Simulation summary

We ran r²SCAN+rVV10 on H2O adsorbed on a full inhibitor layer of isopropanol (bound by iPrOH → C3H7O* + ½ H2; 3.8 per nm²) on clean Ru(0001) (surface cell area 1.57 nm²) (remark: includes a rearrangement of the surface) and found that its shortest distance from the molecule's O to the surface's Ru is 2.17 Å, its shortest distance from the molecule's H to the surface's O is 1.40 Å, its elongation of the molecule's most stretched O-H bond on adsorption is 11 % and its net Bader charge of the adsorbed molecule is 0.02 e.

When the reaction Ru(dmbd)(CO)3 → Ru(dmbd)(CO)2* + CO (Ru(dmbd)(CO)3 = tricarbonyl(2,3-dimethylbutadiene)ruthenium) on 4H-SiC(0001) slab with every top-layer silicon atom terminated by one OH group (surface cell area 0.98 nm²) is calculated with HSE06-D3(BJ)//r²SCAN+rVV10 (remark: r2SCAN+rVV10 missed its lab check on barriers; from a constrained structure, not a true saddle; on the hexagonally stacked one of this polytype's two terraces), the activation barrier (from the adsorbed state) is 2.07 eV and the transition-state energy (relative to the separated reactants) is 1.45 eV.

When H2 adsorbed on amorphous WO3 with 4.1 OH per nm² (a model of tungsten's native oxide), carrying the product of O-H* + MoCp2H2 → O-MoH2(C5H5)* + CpH (surface cell area 1.46 nm²) is calculated with optB88-vdW//r²SCAN+rVV10 (remark: not checked against measurements; one patch of a glass that a learned potential made), the molecular adsorption energy (negative if bound) is -0.12 eV.

We ran transition-state theory on rev-vdW-DF2//r²SCAN+rVV10 on the reaction C3H7O* + H2 → iPrOH + H* at a full inhibitor layer of isopropanol (bound by iPrOH → C3H7O* + ½ H2; 3.4 per nm²) on clean Cu(111) (1.48 nm² surface unit cell, gas-phase pressure of 10 Pa) (remark: r2SCAN+rVV10 missed its lab check on layers' densities and losses) and found that its log10 of the net rate per site in s⁻¹, ignoring competing reactions (150 °C) is -3.2, its log10 of the net rate per site in s⁻¹, ignoring competing reactions (250 °C) is -2.0, its log10 of the net rate per site in s⁻¹, ignoring competing reactions (350 °C) is -1.3 and its log10 of the net rate per site in s⁻¹, ignoring competing reactions (450 °C) is -0.7.

We ran r²SCAN+rVV10 on the reaction O-[C6H11]* + HfCl4 → O-HfCl3* + [C6H11]Cl* at a full inhibitor layer of 3-hexyne (bound by hexyne + H* → C6H11*; 2.8 per nm²), less one molecule per cell, on wz-CoO(0001) with 5.7 bridging OH nm⁻², as a model of the native oxide on cobalt (surface cell area 1.40 nm²) (remark: an unconfirmed saddle) and found that its Bader charge of the reacting O atom at the transition state is -1.13 e, its Bader charge of the reacting C atom at the transition state is 0.16 e, its Bader charge of the reacting Hf atom at the transition state is 2.51 e and its Bader charge of the reacting Cl atom at the transition state is -0.32 e.

We ran transition-state theory on ωB97M-V//r²SCAN+rVV10 on the reaction RuO4 → RuO4 (which only trades O with the surface, and is left with no bond to it) on α-cristobalite SiO2(101) with 4.9 Cl per nm² (1.63 nm² cell, gas at 10 Pa) (remark: r2SCAN+rVV10 missed its lab check on sticking probabilities; a product has no bond to the surface, and might desorb; its electronic state is in doubt; other bonds change too; with estimated vibrations) and found that its log10 of the net rate per site in s⁻¹, ignoring competing reactions (150 °C) is -29.9, its log10 of the net rate per site in s⁻¹, ignoring competing reactions (250 °C) is -24.1, its log10 of the net rate per site in s⁻¹, ignoring competing reactions (350 °C) is -20.2 and its log10 of the net rate per site in s⁻¹, ignoring competing reactions (450 °C) is -17.4.

When Si(NCO)4 adsorbed on a full inhibitor layer of aniline (bound by aniline → C6H6N* + ½ H2; 2.6 per nm²), less one molecule per cell, on clean Mo(110) (surface cell area 1.54 nm²) is calculated with rev-vdW-DF2//r²SCAN+rVV10 (remark: not checked against measurements), the molecular adsorption energy (negative if bound) is -2.57 eV.

We ran transition-state theory on HSE06-D3(BJ)//r²SCAN+rVV10 on H2 adsorbed on hydroxylated monoclinic ZrO2(-111), with 4.5 bridging OH per nm², carrying the product of O-H* + MoOCl4 → O-MoOCl3* + HCl (surface cell area 1.33 nm²) (remark: not checked against measurements) and found that its log10 of the rate constant of molecular desorption in s⁻¹ (150 °C) is 12.8.